DFT results

amorphous SiO2 with 4.1 OH per nm², reaction [C11H19O2]* + RuO4 → [C11H19O2]O2RuO2* at a full inhibitor layer of 2,2,6,6-tetramethyl-3,5-heptanedione (enol) (bound by Hthd + OH* → C11H19O2* + H2O; 1.4 per nm²), 1.45 nm² cell, gas at 10 Pa
functional: transition-state theory on rev-vdW-DF2//r2SCAN+rVV10
remark: not checked against measurements; one patch of a glass that a learned potential made; the reference layer relaxed to a lower form; the slab has a lower form; with estimated vibrations
Arrhenius activation energy at 250 °C, relative to the adsorbed state: 0.54 eV
log10(k/s⁻¹) from the adsorbed state at 250 °C: 6.5
log10(k_−1/s⁻¹) for the reverse step at 250 °C: 2.1
log10(r_fwd / s⁻¹) per site at 250 °C, reverse reaction neglected: -2.5

amorphous Si₃N₄ with surface densities of 4.3 NH₂ and 4.3 NH per nm², reaction imidazole → N2C3H3* + H* (by N-H scission, opening one of the surface's Si-N bonds), 1.16 nm² cell, gas at 10 Pa
functional: transition-state theory on HSE06-D3(BJ)//r2SCAN+rVV10
remark: r2SCAN+rVV10 missed its lab check on sticking probabilities; its edge-sharing tetrahedra may be unusually reactive; one patch of a glass that a learned potential made; the slab has a lower form
Arrhenius activation energy at 250 °C, relative to the adsorbed state: 1.04 eV
log10(k/s⁻¹) from the adsorbed state at 250 °C: 2.4
log10(k_−1/s⁻¹) for the reverse step at 250 °C: 4.9
log10(r_fwd / s⁻¹) per site at 250 °C, reverse reaction neglected: -1.5

clean W(110), reaction RuCpEt(CO)2 → C9H9O2Ru* + H* (by C-H scission; RuCpEt(CO)2 = dicarbonyl(cyclopentadienyl)(ethyl)ruthenium), 1.13 nm² cell, gas at 10 Pa
functional: transition-state theory on optB88-vdW//r2SCAN+rVV10
remark: r2SCAN+rVV10 missed its lab check on sticking probabilities
Arrhenius activation energy at 250 °C, relative to the adsorbed state: 0.13 eV
log10(k/s⁻¹) from the adsorbed state at 250 °C: 11.8
log10(k_−1/s⁻¹) for the reverse step at 250 °C: 4.7
lg of the reactive collision probability at the surface at 250 °C: 0.0

clean Ru(0001), reaction [C2F3O2]* + HfCl4 → Cl* + [C2F3O2]HfCl3* at a full inhibitor layer of CF3COOH (bound by CF3COOH → C2O2F3* + ½ H2; 6.3 per nm²), 1.57 nm² cell, gas at 10 Pa
functional: transition-state theory on r2SCAN+rVV10
remark: not checked against measurements; a higher saddle may lie on the way; from a constrained structure, not a true saddle; with estimated vibrations
Arrhenius activation energy at 250 °C, relative to the adsorbed state: 1.65 eV
log10(ν / s⁻¹) of the reaction out of the adsorbed state at 250 °C: 12.0
log10(k/s⁻¹) from the adsorbed state at 250 °C: -3.9
log10(k_−1/s⁻¹) for the reverse step at 250 °C: -7.8
lg of the reactive collision probability at the surface at 250 °C: -18.1

amorphous Al2O3 with 7.2 OH per nm², reaction Mo(CO)6 → Mo(CO)5* + CO at a full inhibitor layer of 2,2,6,6-tetramethyl-3,5-heptanedione (enol) (bound by Hthd + OH* → C11H19O2* + H2O; 1.8 per nm²), less one molecule per cell,, 1.11 nm² cell, gas at 10 Pa
functional: transition-state theory on ωB97M-V//r2SCAN+rVV10
remark: not checked against measurements; one patch of a glass that a learned potential made; the slab has a lower form; with estimated vibrations
Arrhenius activation energy at 250 °C, relative to the adsorbed state: 1.21 eV
log10(k/s⁻¹) from the adsorbed state at 250 °C: 0.1
log10(k_−1/s⁻¹) for the reverse step at 250 °C: 4.7
lg of the reactive collision probability at the surface at 250 °C: -9.7